{"formula": "free-standing wurtzite (P6_3mc) AlN(0001) slab with 10 cation layers", "case": "2×2 cell, with 3 × (OH⁻ added on the positive face and H⁺ added on the negative face) per 33 Å² cell", "xc": "r²SCAN+rVV10", "remark": "not checked against measurements; sensitive to the arrangement of H", "vacuum level at the polarization's positive face minus that at its negative face [eV]": 2.73}
{"formula": "orthorhombic RhSi", "sg": "Pnma, #62", "case": "silicon-on-rhodium antisite (SiRh)", "xc": "RPBE + dilute-defect thermodynamics with r²SCAN vibrations", "remark": "not checked against measurements", "log10 of the equilibrium concentration per lattice site at 400 °C (stoichiometric crystal)": -18.2, "log10 of the equilibrium concentration per lattice site at 400 °C (0.2 at.% excess Rh)": -36.1, "log10 of the equilibrium concentration per lattice site at 400 °C (0.2 at.% excess Si)": -2.7}
{"formula": "unsupported 6-cation-layer HfO₂ (010) slab cleaved from the monoclinic P21/c phase", "case": "with 1 × (O replaced by NH) on each face per 26 Å² cell", "xc": "one-shot HSE06 on r²SCAN+rVV10 orbitals and geometries", "remark": "not checked against measurements", "surface energy (mean of both faces, relative to the crystal and free NH3 and H2O at 0 K) [J/m2]": 2.07, "energy relative to the bulk monoclinic (P21/c) phase and free NH3 and H2O at 0 K [meV per cation]": 566.8, "energy change from the bare film (per O replaced by NH, taking up NH3 and giving off H2O, negative if favorable) [eV]": 1.045}
{"formula": "O adsorbed on clean Ru(0001), coverage 5.3 nm⁻²", "case": "reaction O(g) → O(surface), 0.76 nm² cell", "xc": "r²SCAN+rVV10", "remark": "this method missed its lab check", "mean reaction energy (from zero up to this coverage) [eV]": -5.93}
{"formula": "antipolar orthorhombic (Pbca) ZrO2 with Sb on 6.25% of the cation sites and compensating vacancies on 1.56% of the O sites", "case": "stress-free, one quasi-random Zr30Sb2O63 cell", "xc": "r²SCAN+rVV10", "volume per cation site [Å³]": 33.98}
{"formula": "[Au(C₂H₃O₂)(H₂O)] dissolved in water", "case": "linear, singlet, ligand bound by 1 carboxyl O; ligand, in any protonation state: acetate", "xc": "ωB97M-V/SMD//B3LYP-D4 with no outer waters", "HOMO energy [eV]": -9.618, "LUMO energy (may be a diffuse state) [eV]": 0.650, "continuum solvation energy [kJ/mol]": -101.1, "dipole moment [D]": 9.96}
{"formula": "the gas-phase reaction GeMe3Et → GeHMe3 + C2H4", "xc": "PBE0-D3(BJ)", "remark": "not checked against measurements", "reaction enthalpy at 298 K [kJ/mol]": 128.8, "reaction entropy at 298 K and 1 bar [J/(mol K)]": 143}
{"formula": "missing O atom at the (010) 180° domain wall of ferroelectric orthorhombic Hf₀.₅Zr₀.₅O₂ (space group Pca2₁)", "case": "with the tetragonal pattern reversed and the polar layers in register, which is locally Pbca, cations ordered in planes that alternate along c, charge +1, defect at (0.25, 0.75, 0.25) of the non-polar parent's cell, 3-fold O site, one defect per 53 Å² of wall, wall moving with oxygen crossing the cation plane", "xc": "r²SCAN on r²SCAN+rVV10 geometries", "remark": "not checked against measurements", "barrier for the same area of wall without the defect [eV]": 0.774}
{"formula": "a-InGaZnO₄ (low density, 5.24 g/cc)", "case": "O atom (bonded to 2 Ga and 1 Zn; 1.83 Å from the defect) at interstitial H (charge +1; as a hydroxyl; nearest metals In at 2.6 Å, Zn at 2.6 Å, Ga at 2.7 Å, In at 2.8 Å and Zn at 2.8 Å)", "xc": "HSE06 on r²SCAN geometries", "remark": "such values missed their lab check; a learned potential made the glass", "quadrupole coupling C_Q of ¹⁷O [MHz]": 3.59}
{"formula": "intermediate in the aqueous cleavage of the Zn-O bond of Zn(OH)(H2O)2-OIn(OH)2(H2O) (a cluster model of an oxide of In, Ga, Zn or Sn, such as IGZO or ITO) by F⁻", "case": "3 further explicit waters, etchant at 1 mol/L, a path on which the metal first binds the new group; at this point: with the bond whole and a new group other than water on the metal", "xc": "ωB97M-V/SMD//B3LYP-D4", "Zn-O Wiberg bond order (bond to the leaving group)": 0.14, "intrinsic atomic orbital charge on the central Zn [e]": 1.57, "intrinsic atomic orbital charge on the leaving O [e]": -1.04, "Zn-F Wiberg bond order (new bond)": 0.17}
{"formula": "β-Ga₂O₃(010) slab with a fluorinated surface holding 11.6 F per nm²", "case": "ligand transfer F* + SiCl4 → Cl* + SiFCl3, which hands Cl to a top Ga atom (originally bonded to 3 F and 2 O; already with 2 Cl in place of as many F), 1.37 nm² cell", "xc": "HSE06-D3(BJ)//r²SCAN+rVV10", "remark": "not checked against measurements; the surface is metastable, as it has a lower form", "adsorption energy before reaction (negative if bound) [eV]": -0.65}
{"formula": "SiIOCH₃_ads → SiOCH₃_ads + I_ads on silicon-terminated NbSi₂(101̄2)", "xc": "rev-vdW-DF2", "Si-I distance in the transition state (breaking bond) [Å]": 3.04, "magnitude of the transition state's imaginary frequency (rigid slab) [cm-1]": 57, "net Bader charge on the adsorbate in the transition state [e]": -0.28, "zero-point correction to the forward barrier [eV]": -0.02}
{"formula": "a Si dangling bond (backed by three C) near the interface of SiO2 on 4H-SiC(1-100)", "case": "0.2 Å into the 4H-SiC from interface 1, total charge 0, reaction: Si• + H2 → Si-H + H", "xc": "HSE06", "remark": "one path at one site in one model; this method missed its lab check", "energy of the initial state relative to the neutral dangling bond alone and H2 in the gas [eV]": 0.03, "reaction energy from separated reactants to separated products [eV]": 0.67}
{"formula": "cubic SiC (3C, F-43m) with 6.25% of the silicon atoms replaced by gallium (3.0×10²¹ cm⁻³)", "case": "periodic array of neutral dopants, at the undoped r2SCAN lattice, no spin-orbit coupling", "xc": "LAK on r²SCAN geometries", "remark": "not checked against measurements", "spectral weight kept by the unfolded band (at the Fermi surface) [%]": 70, "share of the band on Ga (at the Fermi surface) [%]": 8.2, "share of the band on the replaced atom before doping (at the Fermi surface) [%]": 1.8}
{"formula": "aqueous conversion of [Sr(C3H2O4)(H2O)6] (square antiprismatic, singlet, ligand bound by 2 carboxyl O) to [Sr(C3H2O4)(H2O)6] (capped trigonal prismatic, singlet, ligand bound by 1 carboxyl O)", "case": "ligand, in any protonation state: malonate", "xc": "LC-ωPBE-D3(BJ)/SMD//B3LYP-D4 with no outer waters", "remark": "not checked against measurements", "standard Gibbs energy change at 25 °C [kJ/mol]": 4.1}
{"formula": "bare (100) face of TiN", "case": "reaction MoO2Cl2 → MoO2Cl* + Cl* at a full inhibitor layer of hexanethiol (bound by HexSH → C6H13S* + ½ H2; 5.6 per nm²), 1.78 nm² cell", "xc": "r²SCAN+rVV10", "remark": "not checked against measurements; other bonds change too; the inhibitors move aside, over an unknown barrier", "reaction energy (from the separated reactants to the adsorbed products) [eV]": -1.57}
{"formula": "In₂O₃ with an amorphous structure", "case": "O atom (neighbours In at 2.07 Å (which has 4 O), In at 2.13 Å (5 O), In at 2.16 Å (5 O); 2.73 Å from the defect) at an O vacancy holding two H (charge 0; as two H on metals; the missing O was bonded to 4 In; nearest metals In at 2.0 Å, In at 2.1 Å, In at 2.9 Å, In at 3.2 Å and In at 3.6 Å)", "xc": "LAK ΔSCF on r²SCAN geometries", "remark": "not checked against measurements; a learned potential made the glass; the structure isn't a minimum in HSE06", "core-level O 1s binding-energy shift (relative to its element's mean in the defect-free film) [eV]": -0.34}
{"formula": "isolated neutral Cd–W atom pair", "case": "lowest electronic state found, spin-unrestricted", "xc": "scalar-relativistic ωB97M-V", "remark": "unlike r2SCAN's", "net number of unpaired spins (0.45 Å apart)": 0.00, "net number of unpaired spins (0.5 Å apart)": 0.00, "net number of unpaired spins (1.1 Å apart)": 2, "net number of unpaired spins (1.8 Å apart)": 4}
{"formula": "in-layer molybdenum interstitial in freestanding single-layer 2H-MoS₂ biaxially stretched by 2%", "xc": "rev-vdW-DF2", "remark": "not checked against measurements", "formation energy when neutral (from bcc Mo) [eV]": 3.58, "formation energy when neutral (Mo-rich) [eV]": 3.58, "formation energy when neutral (S-rich) [eV]": 6.22}
{"formula": "clean Rh(111)", "case": "surface Rh atom (bonded to 9 Rh, and to Ru of the adsorbate; level with the adsorbate-free surface's top heavy atom; one of 2 alike) beside intact adsorbed Ru(EtCp)2, coverage 1.01 per nm²", "xc": "r²SCAN+rVV10", "remark": "partly dissociated, with a bond stretched by over 18%", "shortest bond length Rh-Rh [Å]": 2.65, "longest bond length Rh-Rh [Å]": 2.76, "bond length Rh-Ru (to the adsorbate) [Å]": 2.70}
{"formula": "bare (110) face of NiAl", "case": "surface Ni atom (bonded to 6 Al and 4 Ni, and to N of the adsorbate; 0.2 Å below the adsorbate-free surface's top heavy atom) beside intact adsorbed Co(CO)3(NO), coverage 1.08 per nm²", "xc": "PBEsol ΔSCF on r²SCAN+rVV10 geometries", "remark": "its lab check passed, but had no case like this", "core-level Ni 2p3/2 binding energy (from the Fermi level, calibrated to one measured line) [eV]": 853.02, "core-level Ni 2p3/2 binding-energy shift (relative to the substrate's own line) [eV]": 0.15}
{"formula": "gas-phase dissociative electron attachment e⁻ + SnMe(NMe2)2 → SnMe(NMe2)⁻ + NMe2", "xc": "PBE0-D3(BJ)//ωB97X-D3(BJ)", "remark": "not checked against measurements", "thermochemical threshold energy at 0 K [eV]": 0.53}
{"formula": "cubic CoAl", "sg": "Pm3̄m, #221", "case": "unsupported nanowire of diameter 0.45 nm with its axis along [100], made, 4 atoms per repeat, as Al2Co2, 300 K, current along the wire", "xc": "r²SCAN on rescaled PBEsol geometries", "remark": "not checked against measurements", "ballistic conductance (Fermi level shifted by -0.2 eV) [G₀]": 2.20, "ballistic conductance (Fermi level shifted by -0.1 eV) [G₀]": 2.47, "ballistic conductance (Fermi level shifted by +0.1 eV) [G₀]": 2.06, "ballistic conductance (Fermi level shifted by +0.2 eV) [G₀]": 2.02}
{"formula": "CH₃CH₂NHCH₃* → CH₃NHCH₂CH₂* + H* on Ni(111)", "xc": "harmonic transition-state theory on rev-vdW-DF2", "remark": "this method missed its lab check on barriers", "log10 of the forward rate constant in s⁻¹ (200 °C)": 6.5, "log10 of the forward rate constant in s⁻¹ (300 °C)": 7.6, "log10 of the forward rate constant in s⁻¹ (400 °C)": 8.4, "log10 of the backward rate constant in s⁻¹ (300 °C, per site at unit coverages)": 7.8, "log10 of the reaction probability per collision from the gas (300 °C)": -0.2}
{"formula": "monoclinic YAl₃N₄", "sg": "Cm, #8", "case": "zirconium at the aluminum position (ZrAl), an ordered alloy, on the 2a site with 4 N neighbours at a mean 1.95 Å", "xc": "r²SCAN", "remark": "this charge state isn't settled", "distance from the Zr atom to its nearest neighbour, N (charge 0) [Å]": 2.10, "displacement of the Zr atom from the lattice site (charge 0) [Å]": 0.23}
{"formula": "Si substituting for Mo at the coincidence interface of tetragonal MoSi2(110) with bcc Ta(110)", "case": "substituting on the most compressed Mo site, one antisite atom per 1.06 nm², matched at 3:7 surface cells, rotated by 24.7°, Ta strained by 1.4% and -3.1%", "xc": "r²SCAN", "remark": "not checked against measurements; an idealized interface, with no sites tried inside the Ta", "segregation energy from a substitutional site in bulk MoSi2 (negative if bound) [eV]": -1.43}
{"formula": "β-Si₃N₄(0001) with 6.0 × 10¹⁴ F/cm² and 6.0 × 10¹⁴ NH/cm²", "case": "etch step (*N)2SiF2 + HF(g) → (*N)SiF3 + *NH (HF breaking the Si-N back bond; once the site has reacted with 1 HF; the site also has a dative bond to *NH2), 1.50 nm² cell", "xc": "transition-state theory on RPBE//r²SCAN+rVV10", "remark": "r2SCAN+rVV10 missed its lab check on barriers", "log10 of the rate of crossing the barrier in s⁻¹ (from the gas at 1 Torr, per free site, 25 °C)": -18.5, "log10 of the rate of crossing the barrier in s⁻¹ (from the gas at 1 Torr, per free site, 250 °C)": -9.6, "log10 of the rate of crossing the barrier in s⁻¹ (from the gas at 1 Torr, per free site, 600 °C)": -4.8}
{"formula": "BHN(CH3)2 adsorbed on Mo(111)", "xc": "optB88-vdW//rev-vdW-DF2", "remark": "the same calculation in rev-vdW-DF2 missed its lab check", "formation energy (against BH3(g), NH3(g), CH4(g) and H2(g)) [eV]": -1.23}
{"formula": "Ba-doped SrTiO₃ perovskite (3 Ba replacing Sr per 4 f.u.)", "case": "lowest arrangement found, (001) film clamped to the lattice of SrRuO3, space group P4mm, pseudocubic axes a ≤ b, single domain at 0 K and fixed strain", "xc": "r²SCAN+rVV10 with PBEsol's Born charges and ε∞", "remark": "this method missed its lab check; for one orientation of the dopants; the cell is polar, so this may be a frozen ferroelectric's response; r2SCAN+rVV10 missed a lab check of how strain shifts anatase's soft mode; omits the quantum motion that keeps real SrTiO3 non-polar", "polarization induced by 1 MV/cm (normal to the film, in the softer sense) [μC/cm²]": 2.30, "energy density stored at 1 MV/cm (normal to the film, in the softer sense) [J/cm³]": 1.20}
{"formula": "alpha-quartz SiO₂", "case": "niobium at the silicon position (NbSi), net spin 2 μB at charge -1 and 1 μB at charge -2", "xc": "HISS", "remark": "from an extrapolated curve; such values missed their lab check", "relaxation energy (charge -2, from the geometry of charge -1) [eV]": 3.46}
{"formula": "sapphire (Al₂O₃)", "case": "chlorine-hydrogen pair (Cl_O–Hᵢ), charge +1, spin 1/2, about C1 symmetry, nucleus: O with 4 Al at 1.84 to 1.98 Å and 1 H at 2.01 Å, 2.01 Å from the atom with the most spin", "xc": "HSE06", "remark": "this charge is never the stable one", "net p spin on the atom (in its PAW sphere) [electrons]": 0.041}
{"formula": "bare W(110)", "case": "reaction ZrCl4 → ZrCl3* + Cl* at a full inhibitor layer of (dimethylamino)trimethylsilane (bound by SiMe3(NMe2) → SiC5H14N* + ½ H2; 2.0 per nm²), less one molecule per cell,, 1.48 nm² cell, gas at 10 Pa", "xc": "transition-state theory on r²SCAN+rVV10", "remark": "not checked against measurements; with estimated vibrations", "Arrhenius activation energy of the reaction from the adsorbed state (250 °C) [eV]": 0.41, "log10 of the prefactor of the reaction from the adsorbed state in s⁻¹ (250 °C)": 13.1, "log10 of the rate constant of the reaction from the adsorbed state in s⁻¹ (250 °C)": 9.2, "log10 of the reverse rate constant in s⁻¹ (250 °C)": 12.7, "log10 of the forward rate per site in s⁻¹, ignoring the reverse reaction (250 °C)": 4.2}